intermediate in the aqueous oxidation of the Si-H bond of SiH-H on an edge of a ten-atom cage cut from silicon and capped with H, as on a (100) face (a cluster model of silicon) by HO2⁻, 3 further explicit waters, etchant at 1 mol/L, multistep oxidation; at this point: adduct by ωB97M-V/SMD//B3LYP-D4 -> Si–H(leaving group) Wiberg bond index 0.89, net atomic charge of the silicon centre from intrinsic atomic orbitals 0.57 e, charge of the departing H atom in the intrinsic atomic orbital basis -0.18 e, Si-O Wiberg bond order (new bond) 0.41
gas-phase ion-pair formation e⁻ + Nb(vinyl)F4 → NbF4⁻ + C2H3⁺ + e⁻ by PBE0-D3(BJ)//ωB97X-D3(BJ) (remark: not checked against measurements) -> thermodynamic energy threshold E_thr at 0 K 9.98 eV
ZrN (space group Fm-3m), in shear on (111) along [11-2], other stresses relaxed by r2SCAN meta-GGA -> bond distance r_Zr–N (bond with the largest elongation, shear strain 17.5%) 2.400 Å, bond distance r_Zr–N (bond with the largest elongation, shear strain 21%) 2.429 Å, bond distance r_Zr–N (bond with the largest elongation, shear strain 24.5%) 2.460 Å
a-SiO2 with a low mass density, one HCl molecule, min.-energy site, 1 cell, d(center–nearest atom) = 3.22 Å in pristine glass, min. contact d(H···O) = 1.97 Å by r2SCAN on r2SCAN+rVV10 geometries (remark: not checked against measurements; the glass is a bond-switching model) -> energy of solution from the gas phase (negative if energetically favourable) -0.23 eV
hcp cobalt (space group P6_3/mmc, hexagonal), In_Co by RPBE -> on-site magnetic moment of the solute -0.1 Bohr magnetons, total magnetization change on defect formation -3.2 Bohr magnetons
amorphous InGaZnO4 (cooled at 3 K/ps), In atom (bonded to 5 O; to 6 O without the defect; 2.42 Å from the defect) at an O vacancy (charge 0; the missing O was bonded to 2 In and 1 Ga; nearest metals Ga at 1.5 Å, In at 1.8 Å, In at 2.4 Å, Zn at 3.2 Å and Zn at 3.2 Å) by HSE06 on r2SCAN geometries (remark: such values missed their lab check, which had only other elements; a learned potential made the glass) -> ¹¹⁵In NMR quadrupolar coupling parameter C_Q 382 MHz
otherwise H-covered Si(110), band of the Si-H stretch of SiH bonded to Ge and two Si (one mode per cell) at the reacting site after the step Cl* + H* → HCl(g) (at two bonded surface atoms (Ge-Cl and Ge-H)), 1.3 nm² cell by DFT (PBEsol) (remark: the product may have lower forms) -> average interatomic distance in the bonds that stretch 1.513 Å
non-crystalline TiO2 with 4.1 surface OH groups per square nanometer, MoCl5 adsorbed, 1.46 nm² periodic slab model by transition-state theory on HSE06-D3(BJ)//r2SCAN+rVV10 (remark: not checked against measurements; includes a surface proton's move; one patch of a glass that a learned potential made) -> Ea(molecular desorption, 250 °C) in the Arrhenius rate law 1.51 eV, common logarithm of k_des in s⁻¹ for the molecularly adsorbed species leaving intact at 150 °C 0.3, common logarithm of k_des in s⁻¹ for the molecularly adsorbed species leaving intact at 250 °C 3.8, common logarithm of k_des in s⁻¹ for the molecularly adsorbed species leaving intact at 350 °C 6.1, common logarithm of k_des in s⁻¹ for the molecularly adsorbed species leaving intact at 450 °C 7.7
CH3CHCH3(ads) → CH3CCH3(ads) + H(ads) on NiSi(111) with mixed Ni/Si termination by harmonic transition-state theory on optB88-vdW//rev-vdW-DF2 (remark: the same calculation in rev-vdW-DF2 missed its lab check on barriers; the barrier may be too low, as DFT didn't follow the whole path) -> log10(kf/s⁻¹) at 200 °C -1.9, log10(kf/s⁻¹) at 300 °C 0.7, log10(kf/s⁻¹) at 400 °C 2.5, log₁₀(k_−1/s⁻¹), reverse step, per site with θ = 1 for each reacting adsorbate, T = 300 °C 4.0
aqueous Si(CH3)2(NH2)-NHSiH3 + H3PO4 reaction (Si–N cleavage, SiCN cluster model), with 3 extra explicit water molecules and 1 M etchant, via an associative route by PBE0-D3(BJ)/SMD//B3LYP-D4 (remark: this method missed its lab check) -> Gibbs free energy of the product complex relative to the separated reactants at 25 °C -52.6 kJ/mol
rs-GaN doped with 12.5 cat.% Mg and compensated by V_N on 4.17% of the N sites, zero stress, one Ga42Mg6N46 special quasirandom structure (SQS) by DFT (PBEsol) (remark: the same calculation in r2SCAN+rVV10 missed its lab check) -> ΔE relative to wurtzite 576.4 meV per formula unit
OH on bare θ-phase TaN(0001) terminating in Ta, adsorbed without dissociation, 1.12/nm² by RPBE (remark: the same calculation in r2SCAN+rVV10 missed its lab check; the surface is metastable, as it has a lower form; at best metastable, as a reacted form is lower in r2SCAN+rVV10) -> energy of adsorption, negative when adsorption is favorable -4.87 eV
single gas-phase pair of neutral Rh atoms, lowest state found, impact parameter b = 0, vs. Ecm by scalar-relativistic r2SCAN (remark: not checked against measurements) -> minimum interatomic separation R_min in a collision at 1000 eV 0.692 Å, minimum interatomic separation R_min in a collision at 3000 eV 0.4944 Å
SiO2 on Si(001) under 1.5% biaxial tension, mean line of the regular Si atoms inside the amorphous SiO2 in a stack by PBEsol on HSE06 geometries (remark: one small model of the interface; the frozen core made Si's shifts 12% too large in test molecules) -> standard deviation of per-atom Si 2p shifts in the initial-state approximation 0.25 eV
clean W(110), reaction MoO2Cl2 → MoO2Cl2* (between the inhibitors) at a full inhibitor layer of pyridine (bound by pyridine → C5H4N* + ½ H2; 4.7 per nm²), less one molecule per cell,, 1.48 nm² periodic slab model by rev-vdW-DF2//r2SCAN+rVV10 (remark: not checked against measurements; the inhibitors move aside, over an unknown barrier; the top may be a constrained point on the way into the layer) -> transition-state level, with the zero of energy at the separated reactants -1.05 eV, ΔE‡ (from the adsorbed state) 1.22 eV
cyclo[CH2CHCHCHCH2CHCHCH] adsorbed on Rh(111) by r2SCAN+rVV10//rev-vdW-DF2 (remark: the same calculation in rev-vdW-DF2 missed its lab check; the slab's lower magnetic state isn't used) -> reaction energy of formation from gaseous CH4 and gaseous H2 6.71 eV